Computed values

- MoP (P3m1), Sb substituting for P, 1 in 18: DFT-LDA lattice constant a 3.213 Å, lattice constant c 3.177 Å, mean distance from the doped site to its 6 nearest neighbours 2.574 Å, change in volume per atom 2.046 %
- aurostibite (gold diantimonide): GGA-PBEsol lattice constant a 6.675 Å, density 9.839 g/cm³, mean distance to the nearest neighbour 2.767 Å, shortest distance between two atoms 2.767 Å; vs measured: a = 6.65 Å (C2 (pyrite type), diffraction), density 9.91 g/cm³ (aurostibite, calculated from X-ray cell)
- GaAlP2 (P-4m2): DFT-LDA lattice constant a 3.833 Å, lattice constant c 10.84 Å, density 3.309 g/cm³, mean distance to the nearest neighbour 2.346 Å, mean distance from P to its 4 nearest neighbours 2.347 Å
- MgZn5O6 (Cm): r2SCAN meta-GGA lattice constant a 11.80 Å, lattice constant b 3.245 Å, lattice constant c 7.642 Å, β of the conventional cell 104.4 °
- Ba2NbTiO6 (P4/mmm): GGA-PBEsol lattice constant a 4.028 Å, lattice constant c 8.038 Å
- In5BN4P2 (P3m1), substitutional silicon impurity at the indium site (site 1 of 5), 1/15 substitution: GGA-PBEsol lattice constant a 3.517 Å, lattice constant c 17.80 Å, mean distance from the doped site to its 3 nearest neighbours 1.793 Å, change in volume per atom -1.979 %
- Ti2GaAs3 (P-6m2): GGA-PBE lattice constant a 3.612 Å, lattice constant c 10.40 Å, density 5.515 g/cm³, mean distance to the nearest neighbour 2.645 Å, shortest distance between two atoms 2.571 Å
- RuAl2 (P4/mmm): GGA-PBEsol lattice constant a 4.180 Å, lattice constant c 2.839 Å